Ba2Mn2Zn2As2Te3 in I-4m2 by r²SCAN+rVV10 → magnetic moment per atom 0.00 μB/atom